gas-phase reaction e + Fe(PF3)2 → PF3⁺ + Fe(PF3) + 2e / r²SCAN-D4//ωB97X-D3(BJ) (remark: not checked against measurements; a ground state's spin is unsure) / thermochemical threshold E_th(0 K) 12.49 eV
NiSi (space group #62), free-standing (001) nanofilm (thickness 0.84 nm), slab of 12 atomic layers cleaved to leave Si 0.59 Å above the underlying Ni plane on each face, upper face carrying an ordered array of 5.9 O adatoms per nm² / r²SCAN / adsorbate height h_O measured from the film's topmost atom 0.76 Å / d_min(O_ads–Si) 1.60 Å
amorphous InGaZnO4, In atom (bonded to 5 O and 1 H; to 6 O without the defect; 2.19 Å from the defect) at interstitial H (charge -1; as H on metal; nearest metals In at 1.9 Å, In at 2.2 Å, Ga at 2.6 Å, Ga at 2.6 Å and Zn at 2.8 Å) / LAK on r²SCAN geometries (remark: such values missed their lab check, which had only other elements; a learned potential made the glass; usually not the lowest form at this charge) / quadrupole coupling constant C_Q of ¹¹⁵In -154 MHz
hydroxylated hexagonal La2O3(0001) surface at a coverage of 10.0 OH nm⁻², O atom (in ClMoO2; bonded to Mo) of the adsorbed product of the step O-H* + MoO2Cl2 → O-MoO2Cl* + HCl, areal coverage of 0.83 per square nanometer / HSE06 ΔSCF on r²SCAN+rVV10 geometries (remark: its lab check passed, but had no case like this; one of several forms of this termination; the surface is metastable, as it has a lower form; the product may have lower forms; a little less sure, as it converged slowly) / O 1s XPS binding energy referred to the vacuum level of the surface before adsorption and calibrated to a single measured peak 534.63 eV
Al3Sc (space group Pm-3m), Ru on Sc's site / optB86b-vdW on r²SCAN geometries (remark: not checked against measurements) / Ru impurity formation energy, referenced to bulk Ru and bulk Sc 1.64 eV
surface reaction CH3CH2OH_ads → CH3CH2O_ads + H_ads on Mo(110) with 5.3 × 10¹⁴ cm⁻² of preadsorbed Br, cell cross-section 1.12 nm^2 / RPBE//rev-vdW-DF2 (remark: the layer rearranges into a higher form than its reference, and a lower one may exist) / reaction barrier measured from the adsorbed reactant 0.76 eV / reverse barrier referenced to the products adsorbed separately 1.49 eV / change in apparent activation energy relative to the clean surface, both measured from the gas phase 0.64 eV
wurtzite-structure GaN with 16.7% of its cation sites occupied by Lu, (0001) film, in-plane biaxial strain -1%, a single quasi-random Ga40Lu8N48 configuration / LDA (remark: the same calculation in r2SCAN+rVV10 missed its lab check) / ion-clamped dielectric constant perpendicular to c 5.94 / ε_zz^∞ (z ∥ c) 6.14
reaction Ru(EtCp)(dmpd)(g) + 14 NH3(g) → Ru(s) + 14 HCN(g) + 24 H2(g), dmpd: 2,4-dimethylpentadienyl / ωB97M-V with measured sublimation enthalpies (remark: this method missed its lab check) / reaction enthalpy at 298 K 26.07 eV
substitutional W at a site 2.4 Å below the Al(111) surface / rev-vdW-DF2 / vertical offset of W above the highest atoms of the clean substrate -2.42 Å / W displacement from the ideal lattice site 0.04 Å / distance between W and the closest Al atom 2.79 Å / net charge on tungsten (Bader partitioning) -2.16 e / largest host-lattice atomic displacement u_max 0.13 Å
dissociative electron ionisation of an isolated GeF3(NH2) molecule into GeF2(NH2)⁺, atomic fluorine and 2 outgoing electrons / r²SCAN-D4//ωB97X-D3(BJ) (remark: not checked against measurements) / thermochemical threshold E_th(0 K) 13.83 eV
β-N4Si3, carbon–carbon complex (C_N–C_Si), charge 0, spin 1/2, on the N site with 3 Si at a mean 1.73 Å, about Cs symmetry, nucleus: Si with 3 N at 1.73 to 1.75 Å and 1 C at 1.86 Å, 1.86 Å from the atom with the most spin / DD-PBE0 on HSE06 geometries (remark: the isotropic part lacks core polarization) / ²⁹Si Fermi contact term 43.2 MHz / ²⁹Si anisotropic HFCC A_aniso (A∥ = A_iso + 2A_aniso) -1.51 MHz
the gas-phase reaction [MgEt2]2 → 2 MgEt2 / r²SCAN-D4//PBE0-D3(BJ) (remark: not checked against measurements) / ΔH_diss(298 K) 124.4 kJ/mol